1. TS of the protolysis RhCl3(g) + H2O2(g) → Rh(OOH)Cl2(g) + HCl(g), on the singlet surface: ωB97X-D3(BJ) forming H–Cl bond length 1.56 Å, Mayer bond order (MBO) of the H–Cl bond being formed 0.52
2. pristine Mo(110) slab, band of the symmetric Mo-N stretch of N bonded to two C and two Mo (mixed with the motion of the slab's own bonds; one mode per cell) at the reacting site after the step SiMe3(NMe2) → SiMe3* + NMe2*, lateral cell size 1.1 nm²: rev-vdW-DF2 (remark: the product may have lower forms) average interatomic distance in the bonds that stretch 2.217 Å
3. oxygen at the Σ9 (221)[1-10] symmetric tilt grain boundary in bcc tungsten, areal solute density 1/0.90 nm⁻²: PBEsol (remark: the same calculation in r2SCAN missed its lab check) lowest segregation energy, referenced to an interstitial site in bulk W (negative values favour segregation) -3.47 eV
4. atomic N adsorbed on β-Si3N4(0001) with 6.0 Si-H and 6.0 NH per nm², adsorbate density 0.67 nm^-2: r2SCAN+rVV10 (remark: not checked against measurements; at best metastable, as a reacted form is lower in r2SCAN+rVV10; a bond of the surface opens) adsorption energy, defined as E(adsorbate/surface) − E(surface) − E(free adsorbate) -1.78 eV, adsorption energy relative to ½ N2 3.01 eV
5. anatase titania, S interstitial, most stable configuration on the diffusion path: PBEsol (remark: not checked against measurements) lowest principal elastic dipole moment at charge +2 and E_F = E_v (positive sign: defect expands the lattice) 9.7 eV, intermediate principal double-force moment of the defect (elastic dipole, positive = expansive), charge +2, Fermi level at the top of the valence band 17.8 eV, largest principal value of the elastic dipole tensor in charge state +2 with the Fermi level at the VBM (positive for lattice expansion) 20.5 eV
6. α-quartz SiO2(0001) with 9.7 Q2 silanols (OH groups) per nm², etch step (*O)SiF3 + HF(g) + NH3(g) → *OH + NH3(g) + SiF4(g) (HF breaking the last Si-O back bond, with NH3 as the proton's relay; once the site has reacted with 1 HF), lateral cell area of 1.44 nm²: transition-state theory on HSE06-D3(BJ)//r2SCAN+rVV10 (remark: r2SCAN+rVV10 missed its lab check on barriers; a barrierless path may exist; a lower path may exist; the products lie above the transition state) log10 k (k in s⁻¹) at 25 °C, starting from an intermediate -10.2, log10 k (k in s⁻¹) at 250 °C, starting from an intermediate 0.2, log10 k (k in s⁻¹) at 600 °C, starting from an intermediate 5.8
7. amorphous ternary oxide containing indium and zinc in a mole ratio of 1 to 1, Zn atom (bonded to 4 O at 1.96 to 2.05 Å), no defects, quench #6: r2SCAN with semicore states (remark: such values missed their lab check; a learned potential made the glass) nuclear quadrupole coupling constant C_Q of ⁶⁷Zn 15.2 MHz
8. Y- and W-codoped o-Hf0.5Zr0.5O2 (Pca2₁), Y at 6.25% and W at 3.12% of the cation sublattice, zero stress, single Zr15Hf14Y2WO64 SQS, homogeneous polarization switching via the tetragonal phase: HSE06 on r2SCAN+rVV10 geometries calculated E_g (at the transition state) 4.30 eV
9. gaseous Co(EtCp)(OH)⁻, triplet, anion of: (ethylcyclopentadienyl)(hydroxo)cobalt: ωB97X-D3(BJ) zero-point energy 4.098 eV
10. thermal ALD of Co on Co(0001) from Co(EtCp)2, then HCHO, doses: 10 Pa for 2 s then 100 Pa for 10 s, with 5 s purges: a mean-field microkinetic model on r2SCAN+rVV10//rev-vdW-DF2 (worse than guessing on published processes) (remark: this model missed its lab check; the model has no sink for the precursor's carbon, so any that stays limits growth; saturation is unsure, as dense layers rebuild the surface; no growth of Co, with solid C favoured; that may be false, as this functional puts deposition too far uphill) net per-cycle Co growth at 100 °C 0.00 atoms/nm², net per-cycle Co growth at 200 °C 0.047 atoms/nm², net per-cycle Co growth at 400 °C 0.00 atoms/nm²
11. Si3N4 on polar GaN surfaces, Ga atom (bonded to 1 H at 1.80 Å and 4 N at 1.98 to 2.03 Å; bonded to the added H; 4.0 Å into the GaN from the interface at the N face (000-1) of GaN) at interstitial H (charge -1; 4.7 Å into the GaN from the interface at the N face (000-1) of GaN) in a stack: PBEsol ΔSCF on HSE06 geometries (remark: atoms' shifts narrowly missed their lab check; one small model of the interface) Ga 2p binding energy shift referenced to the average in the interior of defect-free GaN -0.59 eV, gallium 2p chemical shift excluding final-state screening, referred to the average photoemission line inside the GaN without the defect -0.56 eV, final-state contribution to the Ga 2p binding-energy shift relative to the mean line inside defect-free GaN -0.03 eV
12. the gas-phase ligand exchange SiH(N(CH3)2)3 + SiH2Cl2 → SiCl(N(CH3)2)3 + SiH3Cl: ωB97X-D3(BJ) S(TS) − S(separated reactants) at 298 K and 1 bar on the singlet spin surface -192.1 J/(mol K), ZPVE term in the enthalpy barrier for the singlet channel with respect to infinitely separated reactants 9.7 kJ/mol
13. (010) YF3 with one additional YF3 unit, reaction Y(CH3)* + F* + CH4(g) → Y(CH3)2* + HF(g) at the added Y atom (originally bonded to 6 F), lateral cell area of 1.66 nm²: HSE06-D3(BJ)//r2SCAN+rVV10 (remark: not checked against measurements) reaction energy of the ligand's uptake 2.90 eV
14. V_O near the a-HfO2/1L-WSe2 interface, at a depth of 3.2 Å in amorphous HfO2 from interface 1, 3-fold coordinated by Hf: HISS (remark: one site in one model; a nearby site is lower; a lower state of another sort isn't counted; the defect moves or rebonds away from this site; a lower structure may be missing; the same calculation in HSE06 missed its lab check) Hubbard U of the defect level, U_eff, with q = +1 as the middle charge state 0.41 eV
15. Al_1 on clean TaC(100): r2SCAN+rVV10 (remark: this method missed its lab check on barriers) E_d (hopping, easiest direction) 0.448 eV
16. (001)-oriented polar orthorhombic Hf0.5Zr0.5O2 (space group Pca2_1) between short-circuited oxygen-terminated RuO2(100) electrodes, 8 cation planes thick, ordered alloy, rutile RuO2 strained to fit the film, abrupt single-domain model, polarization counted from cubic fluorite, with 1/2 N added for each outermost cation at its top interface: LDA on r2SCAN+rVV10 geometries (remark: not checked against measurements; sensitive to spin) change in mean electron barrier of both interfaces on polarization reversal (P_up − P_down) 0.73 eV
17. OsAl (space group #221), Pd diffusing by the vacancy mechanism, substitutional on the Al site, paired with V_Al: r2SCAN (remark: in the lowest pair an atom of Os has filled the Al vacancy and left its own site empty) net atomic charge of Pd from Bader analysis, lowest-energy state -0.28 e, local magnetic moment on Pd in the most stable configuration 0 μ_B, defect-induced volume change upon relaxation, lowest-energy state 0.0 Å^3, shortest Pd–Os interatomic distance in the most stable configuration 2.59 Å, shortest Pd–Al interatomic distance in the most stable configuration 2.82 Å
18. clean m-ZrO2(-111), C atom (bonded to 3 H and N; C-N 1.46 Å) of intact adsorbed Zr(NMe2)4, 0.75 nm⁻² coverage: HSE06 ΔSCF on r2SCAN+rVV10 geometries (remark: not checked against measurements; at best metastable, as a reacted form is lower) C 1s core-level shift (CLS) vs. gas-phase Zr(NMe2)4 C bonded to 3 H and N, mean of 8 alike atoms -0.18 eV
19. reaction Ni(acac)2* → Ni(CH3C(O)CHC(CH2)O)(acac)* + H* on Ni/Si-terminated NiSi(111) precovered with 2.6 N(CH3)2 per nm², 1.54 nm² cell, acac: acetylacetonate: rev-vdW-DF2 (remark: this method missed its lab check on clean surfaces' barriers; the layer rearranges into a higher form than its reference, and a lower one may exist; an adsorbed state may be short-lived; a lower path, on which other bonds change too, may exist; only an estimate, as no saddle converged) activation energy from the adsorbed reactant 1.50 eV
20. 4H-SiC/SiO2 heterostructure formed on the polar faces, Si atom (bonded to 3 O at 1.60 to 1.65 Å and 1 Cl at 2.01 Å; bonded to the added Cl; 4.6 Å into the amorphous SiO2 from the interface at the Si face (0001) of 4H-SiC) at a Si dangling bond (backed by three O) with added Cl (charge 0; 5.0 Å into the amorphous SiO2 from the interface at the Si face (0001) of 4H-SiC) in a stack: HSE06 ΔSCF (remark: atoms' shifts narrowly missed their lab check; one small model of the interface; the frozen core made Si's shifts 12% too large in test molecules; includes this model's interface dipole) E_B(Si 2p) − ⟨E_B⟩(Si 2p inside defect-free 4H-SiC) 2.50 eV
21. Hf0.5Zr0.5O2 (orthorhombic, (100) orientation) on SiO2 (amorphous), O vacancy with added F (charge +1; 0.7 Å into the orthorhombic Hf0.5Zr0.5O2 from the interface; nearest its centre are F at 0.0 Å, Zr at 2.1 Å and Hf at 2.2 Å) in a stack: PBEsol on HSE06 geometries (remark: atoms' shifts narrowly missed their lab check; one small model of the interface; the alloy is an ordered stand-in) initial-state Zr 3d XPS shift produced by the defect at a single atomic site 2.1 Å from its center 0.72 eV, initial-state Hf 4f XPS shift produced by the defect at a single atomic site 2.2 Å from its center 0.70 eV, initial-state O 1s XPS shift produced by the defect at a single atomic site 2.5 Å from its center 0.34 eV, initial-state O 1s XPS shift produced by the defect at a single atomic site 2.6 Å from its center 0.24 eV, defect-induced O 1s core-level binding energy shift (initial-state approximation, mean of 2 atoms at 2.7 Å from the defect centre) 0.28 eV, defect-induced O 1s core-level binding energy shift (initial-state approximation, single atom at 2.8 Å from the defect centre, lower-valued of 2 groups there) 0.17 eV
22. ordered In0.25Al0.75P (space group #215), Sb at the In position, ordered phase of the alloy: r2SCAN d_min(Sb–P), q = +1 2.60 Å, Sb dopant offset from the lattice site at q = +1 0.01 Å, d_min(Sb–P), q = 0 2.67 Å, Sb dopant offset from the lattice site at q = 0 0.01 Å, d_min(Sb–P), q = -1 2.59 Å, Sb dopant offset from the lattice site at q = -1 0.83 Å
23. wurtzite zinc(II) oxide (space group #186), N interstitial, defect charge +1, spin magnetic moment 2 μ_B: HSE06 (remark: from a small supercell, whose images affect the defect strongly) distance between N and its nearest O neighbour 1.25 Å, k_stretch(N–O) for the nearest O 64.0 eV/Å², N–Zn interatomic distance (2 closest Zn neighbours) 2.06 Å, N–Zn stretching force constant for the 2 nearest Zn neighbors 3.9 eV/Å²
24. H diffusion along the (10-11)[1-210] symmetric tilt grain boundary in hcp Ti: r2SCAN (remark: this method missed its lab check) hydrogen interstitial migration energy in the [1-210] direction 0.43 eV, hydrogen interstitial migration energy in the [10-1-2] direction 0.58 eV
25. gas-phase dissociative ionization e⁻ + Y(iPr-fmd)3 → Y(iPr-fmd)2 + iPr-fmd⁺ (rearranged) + 2 e⁻, iPr-fmd: N,N'-diisopropylformamidinato: PBE0-D3(BJ)//ωB97X-D3(BJ) (remark: not checked against measurements) minimum energy thermochemically required for the reaction at 0 K 10.81 eV
26. IGZO (space group #10), complex of a native O interstitial and Al at the Zn position, cation-ordered structure, total magnetic moment 1 μB for q = 0 and 0 μB for q = -1: DD-r2SCAN (remark: one charge is never the lowest (negative U); such barriers missed their lab check, and real ones can be far lower) classical activation energy for electron capture at charge 0, from the CC diagram 0.01 eV, Marcus-theory energy barrier to electron capture, initial charge 0 0.00 eV, hole capture barrier E_b (classical, CCD, initial charge state q = -1) 0.40 eV, Marcus barrier for hole capture in charge state -1 0.08 eV
27. the reaction 5 Al(CH3CH(CH2)CH3)3(g) + Ti(N(CH3)2)2Cl2(g) → Al3Ti(s) + 2 AlCl(g) + 15 CH3C(CH2)CH3(g) + 2 CH3NCH2(g) + 17/2 H2(g): CCSD(T) with measured sublimation enthalpies and rev-vdW-DF2's formation energy of the solid enthalpy change of the reaction at 298 K 14.36 eV
28. one Cd atom on free-standing monolayer 1H-WS2 with two neighbouring empty S columns, where it lands: r2SCAN+rVV10 (remark: this method missed its lab check) absolute out-of-plane displacement from the sheet mid-plane 2.17 Å
29. Ru2Al3 (space group #139), Ta diffusing by the vacancy mechanism, initial configuration Ta on Ru site plus V(Ru), ground-state pair has Ta shifted to the Al site: PBEsol on r2SCAN geometries (remark: not checked against measurements; an upper bound; activation energies built on it missed their lab check) migration barrier within the (001) plane 3.38 eV, upper bound on the migration barrier for three-dimensional diffusion 9.02 eV, energy of the highest solute–vacancy exchange transition state above the lowest-energy solute–vacancy pair 2.11 eV
30. interstitial Si near the interface of HfO2/SiO2 on Si(001), 1.3 Å into the amorphous HfO2 from interface 2, the first interface of SiO2 with HfO2, bonded to 1 Hf + 3 O at charge +2, bonded to 3 O + 1 Si at charge 0: HSE06 (remark: one site in one model) net spin moment of the cell at charge 0 0.00 μ_B, shortest bond length of the Si atom, to O, charge state 0 1.733 Å, partial charge of the silicon atom from intrinsic atomic orbitals, charge state 0 0.62 e
31. zinc-blende CdTe (space group F-43m), I on Te's site next to a vacancy of Cd, charge -1, atom: Te with 3 Cd at 2.77 to 2.79 Å, 2.5 Å from the defect: HSE06 ΔSCF on r2SCAN geometries (remark: such values missed their lab check, which had only other elements) Te 3d core-level shift relative to the perfect crystal -0.75 eV
32. nitrogen dangling bond with two Si neighbours and one Ga neighbour plus an added F atom, near the interface of Si3N4 grown on the polar faces of Al0.25Ga0.75N, 1.1 Å into amorphous Si3N4 from interface 1 (metal-polar Al0.25Ga0.75N(0001)/Si3N4): HSE06 (remark: one site in one model; a metastable level; a lower structure may be missing; the passivant doesn't stay bonded at the defect; the defect moves or rebonds away from this site; the carrier is trapped on other atoms nearby; this method missed its lab check) defect transition level (+1/-1) above E_V of Al0.25Ga0.75N 1.07 eV